Simulation summary

TlAgS in Pnma, holes
functional: r2SCAN + spin-orbit coupling
remark: The undoped crystal's own electrons and holes change the coefficient by 10 μV/K or more up to 10¹⁸ per cm³ at 600 K and up to 10¹⁹ at 900 K, and the second set's often at heavier doping and lower temperature too. Those values, of which some even have their sign reversed, hang on the gap, and on giving electrons and holes the same relaxation time. r2SCAN usually makes a gap too narrow. HSE06 gives these bands a gap of 0.98 eV
highest power factor over relaxation time (300 K): 9.9 ×10¹⁰ W/(m K² s)
highest power factor over relaxation time (600 K): 30 ×10¹⁰ W/(m K² s)
highest power factor over relaxation time (900 K): 54 ×10¹⁰ W/(m K² s)

cubic NiP2 in Pa-3
functional: r2SCAN
formation energy: -0.43 eV per atom
expt.: NiP2 (C2/c): formation enthalpy = -40 kcal/mol (298 K)

Co2O3 in Pbca, orthorhombic, temperature: 600 K
functional: r2SCAN+U
lattice thermal conductivity: 24 W/(m K)
isotopically pure lattice thermal conductivity: 24 W/(m K)
lattice thermal conductivity in 100 nm grains: 15 W/(m K)
lattice thermal diffusivity: 5.5 mm²/s
isochoric heat capacity: 4.39 MJ/(m³ K)
heat capacity weighted anharmonic linewidth percent of frequency: 0.71

SrVTeO6 in P-31c, trigonal
functional: HSE06
electronic permittivity: 3.66
refractive index: 1.91
birefringence: 0.292
reflectance below the gap: 0.098
electronic polarisability: 13.9 Å³ per formula unit

WSe6ICl6 in P-1, triclinic
functional: r2SCAN+U+rVV10 and HSE06
highest polar longitudinal frequency: 339 cm-1

Ti3B4 in Immm, orthorhombic, temperature: 300 K
functional: r2SCAN
frequency below which heat is carried (50%): 134 cm-1
frequency below which heat is carried (90%): 232 cm-1

MoNiP2 in P63/mmc, hexagonal
functional: r2SCAN
mean phonon frequency (Mo): 212 cm-1
mean phonon frequency (Ni): 193 cm-1
mean phonon frequency (P): 333 cm-1

SrMnIrO6 in P312
functional: r2SCAN+U
energy above hull: 0.0 meV/atom
density: 5.96 g/cm³
formation energy with spin-orbit coupling: -1.817 eV/atom

BaAg2GeSeS3 in Cm
functional: HSE06 + spin-orbit coupling
undoped Seebeck coefficient with scattering by density of states (900 K): -692 μV/K

BaGeAs2 in I-42d, tetragonal
functional: r2SCAN+rVV10 and r2SCAN
largest shear thickness coupling k2: 6.2 %
largest clamped film e31f: 0.86 C/m²
largest harvesting figure: 4.7 GPa

ZnMnAl4Se8 in P-4, tetragonal
functional: r2SCAN+rVV10
rms displacement at 298 K (Zn, c): 0.120 Å
rms displacement at 298 K (Zn, perpendicular to c): 0.111 Å
rms displacement at 298 K (Mn, c): 0.124 Å
rms displacement at 298 K (Mn, perpendicular to c): 0.112 Å
rms displacement at 298 K (Al, c): 0.100 Å
rms displacement at 298 K (Al, perpendicular to c): 0.102 Å

Cd2Sn2AsP3 in C2, monoclinic
functional: r2SCAN + spin-orbit coupling
remark: The undoped crystal's own electrons and holes change the coefficient by 10 μV/K or more up to 10¹⁸ per cm³ at 900 K, and the second set's often at heavier doping and lower temperature too. Those values hang on the gap, and on giving electrons and holes the same relaxation time. r2SCAN usually makes a gap too narrow. HSE06 gives these bands a gap of 0.99 eV
undoped Seebeck coefficient with scattering by density of states (600 K): -498 μV/K
undoped Seebeck coefficient with scattering by density of states (900 K): -317 μV/K